Crystal, System, Method, Remark, Harmonic wavenumber [cm-1], Anharmonic wavenumber (Morse estimate) [cm-1], Harmonic wavenumber with D in place of H [cm-1]
OH-terminated α-cristobalite SiO2(101) with 4.9 single Si-OH groups per nm², "band of the symmetric C-H stretch of CH2 bonded to two C (mixed with the C-H stretch of CH2 bonded to two C; the lower in wavenumber of 2 such; one mode per cell) at the reacting site after the step O-H* + Ir(EtCp)(cod) → O-Ir(cod)* + EtCpH (cod = 1,5-cyclooctadiene), cell area 1.6 nm²", r²SCAN+rVV10, such values missed their lab check in r2SCAN+rVV10; the product may have lower forms, 2989, 2857, 2179